According to LAK on r2SCAN geometries, InAlP2 in space group P-4m2 doped to 1.4×10²¹ cm⁻³ with Si on the P sublattice (6.25% of sites) (ordered alloy phase, periodic dopants in the neutral charge state, undoped r2SCAN lattice vectors, spin-orbit effects omitted) (remark: not checked against measurements; one dopant per cell can't show mixed charge states) has a ratio of free-hole concentration to dopant concentration of 1.

At the HSE06 on r2SCAN geometries level, Tl-doped Si3Ge (P-4m2, 1.5×10²¹ cm⁻³, 12.5% of Ge sites substituted) (ordered alloy phase, periodic dopants in the neutral charge state, undoped r2SCAN lattice vectors, spin-orbit effects omitted) (remark: not checked against measurements) shows a ratio of free-hole concentration to dopant concentration of 1 and a computed host bandgap before doping of 0.905 eV.

At the TASK on r2SCAN geometries level, AlSb:Zn (F-43m, [Zn] = 1.1×10²¹ cm⁻³, 6.25% of the Al sublattice) (ordered doping with neutral centers, lattice parameters constrained to undoped r2SCAN+rVV10 values, excluding spin-orbit coupling) (remark: not checked against measurements) shows a ratio of free-hole concentration to dopant concentration of 1.

According to TASK on r2SCAN geometries, cubic BN (F-43m) with Be on 1.56% of the B sites (1.3×10²¹ cm⁻³) (periodic array of neutral dopants, at the undoped r2SCAN lattice, no spin-orbit coupling) (remark: not checked against measurements) has a ratio of free-hole concentration to dopant concentration of 1.

At the r2SCAN on r2SCAN+rVV10 geometries level, 2H-MoTe2 (space group P63/mmc) with Nb replacing 2% of the Mo atoms (2.6×10²⁰ cm⁻³) (layered bulk, neutral dopants in a periodic supercell, undoped r2SCAN+rVV10 lattice parameters, without SOC) (remark: not checked against measurements) shows a ratio of free-hole concentration to dopant concentration of 1.

According to r2SCAN, Si-doped InSb (F-43m, 9.0×10²⁰ cm⁻³, 6.25% of Sb sites substituted) (ordered doping with neutral centers, lattice parameters constrained to undoped r2SCAN+rVV10 values, excluding spin-orbit coupling) (remark: not checked against measurements) has a ratio of free-hole concentration to dopant concentration of 1.

According to TASK on r2SCAN geometries, GaAs (F-43m) with Ca on 6.25% of the Ga sites (1.4×10²¹ cm⁻³) (periodic array of neutral dopants, at the undoped r2SCAN lattice, no spin-orbit coupling) (remark: not checked against measurements) has a ratio of free-hole concentration to dopant concentration of 1.

At the LAK on r2SCAN geometries level, CdTe (F-43m) with N on 6.25% of the Te sites (9.0×10²⁰ cm⁻³) (periodic array of neutral dopants, at the undoped r2SCAN+rVV10 lattice, no spin-orbit coupling) (remark: not checked against measurements) shows a ratio of free-hole concentration to dopant concentration of 1.